DFT results

PBEsol predicts that the neutral antimony vacancy (V(Sb)) in Au2Pd5Sb (space group C2/m) (32-atom supercell, elemental reference states) has an E_form of 3.21 eV.

r2SCAN gives a neutral sodium interstitial (Na(i)) in glaserite-type NaO8Rb3Ru2 (28-atom supercell, elemental reference states) an E_form of -1.05 eV.

PBEsol gives the neutral tungsten vacancy (V(W)) (11-fold site) in BW3 (space group Cmcm) (in the boron-rich limit, using a cell of 24 atoms) an E_form of 3.00 eV.

PBEsol predicts that a neutral P vacancy (site 3 of 5) in In4Ga2P5As (space group Cm) (36-atom cell, from the pure elements) has an E_form of 2.13 eV.

optB86b-vdW gives a neutral O interstitial in Ta7Ir (space group Pm-3) (32-atom cell, Ir-rich) (remark: doubtful: it includes the strain energy of another functional's geometry) an E_form of -2.45 eV.

HSE06 predicts that a neutral antimony antisite on the phosphorus site (Sb(P)) in Al2In2PSb3 (space group P-4m2) (32-atom supercell, elemental reference states) (remark: doubtful: it includes the strain energy of another functional's geometry) has an E_form of 0.12 eV.

rVV10 gives a neutral Se-on-Mo antisite in WMoSe4 (space group R3m) (24-atom cell, from the pure elements) an E_form of 4.81 eV.

revTPSS gives the neutral rhodium vacancy (V(Rh)) in Ca2IrRh3 (space group R-3m) (24-atom supercell, elemental reference states) (remark: doubtful: it includes the strain energy of another functional's geometry) an E_form of 1.66 eV.

PET-OMat-S (machine-learned potential) gives the neutral sulfur vacancy (V(S)) (next to 2 Ca and 4 Pb) in CaPb4S5 (space group I4/m) (40-atom supercell, elemental reference states) an E_form of 2.83 eV.

HSE06 gives a neutral arsenic interstitial (As(i)) in AlAs3In2 (space group P21) (48-atom supercell, elemental reference states) (remark: doubtful: it includes the strain energy of another functional's geometry) an E_form of 3.35 eV.

PET-OMat-S (machine-learned potential) predicts that a neutral tungsten antisite on the germanium site (W(Ge)) in Ge2RuW (space group Fm-3m) (32-atom supercell, elemental reference states) has an E_form of 0.02 eV.

MS1 gives the neutral oxygen vacancy (V(O)) (site 1 of 3) in CdMg2O3 (space group Cc) (36-atom supercell, elemental reference states) (remark: doubtful: it includes the strain energy of another functional's geometry) an E_form of 3.73 eV.

PBEsol gives the neutral gold vacancy (V(Au)) in Ag2Au3Sr (space group P6/mmm) (36-atom supercell, elemental reference states) (remark: doubtful) an E_form of 1.15 eV.

r2SCAN+SOC predicts that a neutral Si-on-Pd antisite (site 1 of 3) in Sr2MgPd4Si3 (space group P-4m2) (40-atom cell, from the pure elements) (remark: doubtful: it includes the strain energy of another functional's geometry) has an E_form of 0.92 eV.

r2SCAN+rVV10 predicts that a neutral selenium antisite on the sulfur site (Se(S)) (site 1 of 2) in Ga2MnS2Se2 (space group P1) (35-atom supercell, elemental reference states) (remark: doubtful: it includes the strain energy of another functional's geometry) has an E_form of 0.32 eV.

HSE06+D3(BJ) gives a neutral S vacancy (next to 2 Ti and 1 W) in Ti2WMoS8 (space group Pmm2) (24-atom cell, from the pure elements) (remark: doubtful: it includes the strain energy of another functional's geometry) an E_form of 2.42 eV.

r2SCAN gives the neutral manganese vacancy (V(Mn)) (11-fold site) in Mn7P4 (space group P-6m2) (in the phosphorus-rich limit, using a cell of 33 atoms) (remark: doubtful) an E_form of 0.82 eV.

MACE-MPA-0 (machine-learned potential) predicts that a neutral niobium antisite on the ruthenium site (Nb(Ru)) (next to 4 Al, 3 Nb and 1 Ti) in Al3NbRu6Ti2 (space group P-3m1) (36-atom supercell, elemental reference states) has an E_form of 1.83 eV.

LDA gives the neutral strontium vacancy (V(Sr)) (site 2 of 2) in O9ScSr3Ta2 (space group P-3m1) (30-atom supercell, elemental reference states) (remark: doubtful: it includes the strain energy of another functional's geometry) an E_form of 3.23 eV.

MACE-MPA-0 (machine-learned potential) predicts that the neutral copper vacancy (V(Cu)) in CuPt5 (space group P4/mmm) (in the platinum-rich limit, using a cell of 24 atoms) has an E_form of 1.26 eV.

r2SCAN predicts that a neutral tin antisite on the yttrium site (Sn(Y)) in Mg2NSnY (space group P4/mmm) (30-atom supercell, elemental reference states) has an E_form of 4.55 eV.

LDA predicts that neutral interstitial hydrogen (H(i)) in C2V3 (space group R-3c) (in the vanadium-rich limit, using a cell of 40 atoms) (remark: doubtful: it includes the strain energy of another functional's geometry) has an E_form of -0.70 eV.

PET-MAD-S 1.6 (machine-learned potential) gives a neutral Te vacancy (site 7 of 9) in BiIn2Sb3Te9 (space group P1) (30-atom cell, from the pure elements) (remark: doubtful: it includes the strain energy of another functional's geometry) an E_form of 1.35 eV.

HSE06 gives the neutral phosphorus vacancy (V(P)) (next to 2 Al, 1 Ga and 1 In) in Al2GaInP4 (space group P2221) (32-atom supercell, elemental reference states) (remark: doubtful: it includes the strain energy of another functional's geometry) an E_form of 3.71 eV.